Compound & Case & Functional & Remark & Initial-state O 1s core-level shift (CLS) from the mean O binding energy in the defect-free film [eV] & Initial-state O 1s core-level binding energy shift relative to the same atom in the defect-free structure [eV] \\
\hline
amorphous 1:1:4 indium-gallium-zinc oxide & O atom (of a hydroxyl; neighbours Zn at 2.07 Å (which has 4 O), In at 2.22 Å (5 O); H at 0.998 Å; 1.0 Å from the defect) at interstitial H (charge +1; as a hydroxyl; nearest metals Zn at 2.5 Å, In at 2.6 Å, Ga at 2.7 Å, In at 2.8 Å and Zn at 2.9 Å) & r²SCAN & not checked against measurements; a learned potential made the glass; without the cell's charged background, about 0.2 eV higher per unit of positive charge; with the core hole its sign may differ & -0.12 & 0.36 \\